First-principles data

The point defect Ni_{i} in theta-Al2O3 (C2/m, monoclinic) (at the energy minimum of the migration path) was studied in DFT (r2SCAN) (remark: a rival form or path lies close; not checked against measurements), where its relaxation volume (charge +2, Fermi level at the valence band top) equals 12.2 Å³ and its relaxation volume (charge +2, Fermi level at the conduction band bottom) equals 26.6 Å³. Within DD-r²SCAN, Ca_{Y}–Hf_{Y} in cubic Y2O3 (most favourable atomic arrangement for each defect charge) (remark: not checked against measurements) is found to have a relaxation volume (charge 0) of -6.1 Å³, a slope of the formation energy with tensile biaxial strain in the (001) plane (charge 0, minimum over orientations) of 54 meV/%, a slope of the formation energy with tensile biaxial strain in the (001) plane (charge 0, maximum over orientations) of 68 meV/%, a slope of the formation energy with tensile strain under uniaxial stress along [110] (charge 0, minimum over orientations) of 3 meV/% and a slope of the formation energy with tensile strain under uniaxial stress along [110] (charge 0, maximum over orientations) of 43 meV/%. Within hybrid DFT (HSE06), La on Hf's site next to interstitial Li in monoclinic HfO2 (P21/c) (in its lowest form at each charge) (remark: not checked against measurements) is found to have a relaxation volume (charge 0) of 18.6 Å³, a slope of the formation energy with tensile biaxial strain in the (001) plane (charge 0) of -268 meV/% and a slope of the formation energy with tensile strain under uniaxial stress along [100] (charge 0) of -125 meV/%. In_{Ga}–V_{O} in β-Ga2O3 (most favourable atomic arrangement for each defect charge) was studied in hybrid DFT (HSE06) (remark: the pair may not be bound; not checked against measurements), where its relaxation volume (charge +2, Fermi level at the valence band top) equals 12.3 Å³, its relaxation volume (charge +2, Fermi level at the conduction band bottom) equals 27.1 Å³, its slope of the formation energy with tensile biaxial strain in the (001) plane (charge +2, Fermi level at the valence band top) equals -157 meV/% and its slope of the formation energy with tensile strain under uniaxial stress along [100] (charge +2, Fermi level at the valence band top) equals 11 meV/%. C on O's site next to N on O's site in alpha-quartz SiO2 (P3221) (in its lowest form at each charge) was studied in hybrid DFT (HSE06) (remark: depends on the cell's size; not checked against measurements), where its relaxation volume (charge 0) equals -24.9 Å³. Within DFT (r2SCAN), Rh on Mg's site in MgO (Fm-3m) (in its lowest form at each charge) (remark: not checked against measurements) is found to have a relaxation volume (charge 0) of 4.0 Å³. The point defect Ar_{i} in Ru2Al3 intermetallic (I4/mmm, tetragonal) (argon in its most stable position, adjacent to 2 Al and 4 Ru, with off-site displacement of host Al) was studied in DFT (r2SCAN) (remark: rough, from a coarse k-mesh), where its relaxation volume equals 26.3 Å³. Within hybrid DFT (HSE06), Ga_{Si}–O_{i} in 4H-SiC (most favourable atomic arrangement for each defect charge) (remark: not checked against measurements) is found to have a relaxation volume (charge +1, Fermi level at the valence band top) of 14.1 Å³, a relaxation volume (charge +1, Fermi level at the conduction band bottom) of 14.5 Å³, a slope of the formation energy with tensile biaxial strain in the (001) plane (charge +1, Fermi level at the valence band top) of -322 meV/%, a slope of the formation energy with tensile strain under uniaxial stress along [100] (charge +1, Fermi level at the valence band top, minimum over orientations) of -142 meV/% and a slope of the formation energy with tensile strain under uniaxial stress along [100] (charge +1, Fermi level at the valence band top, maximum over orientations) of -98 meV/%. Interstitial C diffusion in Ta5N6 (tantalum nitride) (P63/mcm, hexagonal) (at the rate-limiting saddle point for three-dimensional migration, C adjacent to 3 N and 4 Ta, while at equilibrium C replaces one N and pushes it off its site) was studied in DFT (r2SCAN) (remark: the real crystal is probably full of vacancies, unlike this ideal one; rough, from a coarse k-mesh), where its relaxation volume equals 10.6 Å³. Within DFT (r2SCAN), the point defect I_{i} in RuAl intermetallic (Pm-3m, cubic) (energetically most favorable site, I dislodges Al and takes its place, 8 Ru and 5 Al around I, host Al moved off regular sites) (remark: rough, from a coarse k-mesh) is found to have a relaxation volume of 30.0 Å³. V_{Ge}–V_{Ge} in Ge (most favourable atomic arrangement for each defect charge) was studied in hybrid DFT (HSE06) (remark: the spin is unsure), where its relaxation volume (charge -3, Fermi level at the valence band top) equals -27.6 Å³, its relaxation volume (charge -3, Fermi level at the conduction band bottom) equals -51.9 Å³, its slope of the formation energy with tensile biaxial strain in the (001) plane (charge -3, Fermi level at the valence band top, minimum over orientations) equals 143 meV/%, its slope of the formation energy with tensile biaxial strain in the (001) plane (charge -3, Fermi level at the valence band top, maximum over orientations) equals 201 meV/%, its slope of the formation energy with tensile strain under uniaxial stress along [110] (charge -3, Fermi level at the valence band top, minimum over orientations) equals 52 meV/% and its slope of the formation energy with tensile strain under uniaxial stress along [110] (charge -3, Fermi level at the valence band top, maximum over orientations) equals 145 meV/%. Within DFT (r2SCAN), Cu_{Ga}–Se_{As} in GaAs (gallium arsenide) (most favourable atomic arrangement for each defect charge) is found to have a relaxation volume (charge -1, Fermi level at the valence band top) of -3.7 Å³, a relaxation volume (charge -1, Fermi level at the conduction band bottom) of -21.4 Å³, a slope of the formation energy with tensile biaxial strain in the (001) plane (charge -1, Fermi level at the valence band top) of 19 meV/%, a slope of the formation energy with tensile strain under uniaxial stress along [110] (charge -1, Fermi level at the valence band top, minimum over orientations) of 7 meV/% and a slope of the formation energy with tensile strain under uniaxial stress along [110] (charge -1, Fermi level at the valence band top, maximum over orientations) of 12 meV/%. The point defect Pd_{In} in InP (indium phosphide) (most favourable atomic arrangement for each defect charge) was studied in DFT (r2SCAN) (remark: the same atoms are lower as another defect; the spin is unsure), where its relaxation volume (charge +1, Fermi level at the valence band top) equals -12.4 Å³, its relaxation volume (charge +1, Fermi level at the conduction band bottom) equals 1.3 Å³, its slope of the formation energy with tensile biaxial strain in the (001) plane (charge +1, Fermi level at the valence band top, minimum over orientations) equals -8 meV/%, its slope of the formation energy with tensile biaxial strain in the (001) plane (charge +1, Fermi level at the valence band top, maximum over orientations) equals 76 meV/%, its slope of the formation energy with tensile strain under uniaxial stress along [110] (charge +1, Fermi level at the valence band top, minimum over orientations) equals -4 meV/% and its slope of the formation energy with tensile strain under uniaxial stress along [110] (charge +1, Fermi level at the valence band top, maximum over orientations) equals 38 meV/%. O_{i}–V_{Ca} in CaSi2 (calcium silicide) (R-3m, rhombohedral) (in a hole beside the vacant site) was studied in DFT (r2SCAN) (remark: probably only metastable against splitting into two defects), where its relaxation volume (192-site supercell) equals 3.8 Å³, its distance from the defect atom to the nearest Si atom equals 1.63 Å, its distance from the O defect atom to the center of the vacant site equals 2.46 Å and its Bader charge of the O defect atom equals -1.60 e. Within HSEsol, Be on C's site next to a vacancy of C in C (Fd-3m) (in its lowest form at each charge) is found to have a relaxation volume (charge -2, Fermi level at the valence band top) of 1.6 Å³, a relaxation volume (charge -2, Fermi level at the conduction band bottom) of -0.1 Å³, a slope of the formation energy with tensile biaxial strain in the (001) plane (charge -2, Fermi level at the valence band top) of -84 meV/%, a slope of the formation energy with tensile strain under uniaxial stress along [110] (charge -2, Fermi level at the valence band top, minimum over orientations) of -134 meV/% and a slope of the formation energy with tensile strain under uniaxial stress along [110] (charge -2, Fermi level at the valence band top, maximum over orientations) of 51 meV/%. Within DD-r²SCAN, Hf on Al's site next to Mg on Al's site in wurtzite AlN (P63mc) (in its lowest form at each charge) (remark: not checked against measurements) is found to have a relaxation volume (charge -1, Fermi level at the valence band top) of 14.1 Å³, a relaxation volume (charge -1, Fermi level at the conduction band bottom) of 7.1 Å³, a slope of the formation energy with tensile biaxial strain in the (001) plane (charge -1, Fermi level at the valence band top) of -450 meV/%, a slope of the formation energy with tensile strain under uniaxial stress along [100] (charge -1, Fermi level at the valence band top, minimum over orientations) of -162 meV/% and a slope of the formation energy with tensile strain under uniaxial stress along [100] (charge -1, Fermi level at the valence band top, maximum over orientations) of -157 meV/%.